First-principles data

compound, space group, system, method, remark, substitution energy E_sub [eV]
Nb3S, C2, "Se replacing S (Se_S), 1 in every 8 substituted", N12, doubtful: it includes the strain energy of another functional's geometry, 0.80
Ga2NP, R3m, "Si replacing Ga (Si_Ga) (next to 4 N), 1 in every 16 substituted", vdW-DF-cx, doubtful: it includes the strain energy of another functional's geometry, -0.05
MgIrCuAl, F-43m, "Ni replacing Ir (Ni_Ir), 1 in every 8 substituted", SevenNet-l3i5 (machine-learned potential), -, 0.52
YB4, P4/mbm, "Br substituting for B (site 2 of 3), 1 in 32", PET-OMAD-S (machine-learned potential), -, 5.84
Y2Ir3GaSi4, P-4m2, "Cd replacing Ga (Cd_Ga), 1 in every 4 substituted", rev-vdW-DF2, doubtful: it includes the strain energy of another functional's geometry, 0.61
AuAgF5, C2/c, "Zn replacing Ag (Zn_Ag), 1 in every 4 substituted", SevenNet-0+D3(BJ) (machine-learned potential), -, -3.23
CaCuAl, P31m, "Zn replacing Al (Zn_Al), 1 in every 9 substituted", HSE06, doubtful: it includes the strain energy of another functional's geometry, 0.30
Ni3Ti-type TiPt3, -, "Mo replacing Ti (Mo_Ti) (site 1 of 2), 1 in every 8 substituted", PBEsol, -, 2.67
Li7TaO6, R3, "Al replacing Li (Al_Li) (site 1 of 3), 1 in every 14 substituted", PET-OMat-S (machine-learned potential), -, 3.08
CoPdNi2Te6, R3, "Mn replacing Ni (Mn_Ni) (next to 1 Pd and 6 Te), 1 in every 6 substituted", GAM, doubtful, -0.03
gallium vanadate, Cmcm, "Ge replacing Ga (Ge_Ga), 1 in every 6 substituted", WC, doubtful: it includes the strain energy of another functional's geometry, 2.08
K2ScRuO6, Fm-3m, "La substituting for Sc, 1 in 4", rev-vdW-DF2, doubtful: it includes the strain energy of another functional's geometry, 2.44
delafossite copper indium oxide, R-3m, "Ni replacing In (Ni_In), 1 in every 7 substituted", PBEsol, -, 2.28
Nb2AlC MAX phase, P63/mmc, "Ni substituting for Al, 1 in 8", r2SCAN, doubtful, 1.64
δ′-dititanium nitride, I41/amd, "Rh replacing Ti (Rh_Ti), 1 in every 20 substituted", HSE06, -, 2.14
Pt3Si, Pnma, "Al substituting for Si, 1 in 8", N12, doubtful: it includes the strain energy of another functional's geometry, -0.18
YPdZn4, F-43m, "Hf replacing Y (Hf_Y), 1 in every 4 substituted", HSE06, "doubtful: the cells may differ in a second way, such as a distortion that only some of them made, so their differences needn't come from the stated change", 1.13
MgGaAlO4, C2/m, "Ge replacing Ga (Ge_Ga), 1 in every 6 substituted", r²SCAN+D3(BJ)-ATM, doubtful: it includes the strain energy of another functional's geometry, 3.28
A15 Mo3Sn, Pm-3n, "In substituting for Sn, 1 in 8", HSE06, -, 0.41
Nb6PtAg, Pm-3, "Au replacing Ag (Au_Ag), 1 in every 4 substituted", HSE06, -, -1.28
LiAlSi2O6, C222, "Ge replacing Al (Ge_Al), 1 in every 4 substituted", r2SCAN, -, 6.64
chalcopyrite ZnSnP2, I-42d, "Ti substituting for Zn, 1 in 8", HSE06, doubtful: it includes the strain energy of another functional's geometry, 0.04
Na4RuH6, R-3c, "Fe substituting for Ru, 1 in 4", OFR2, doubtful: it includes the strain energy of another functional's geometry, 0.84
TiV5, C2/m, "Zr replacing Ti (Zr_Ti), 1 in every 4 substituted", optB88-vdW, doubtful: it includes the strain energy of another functional's geometry, 0.52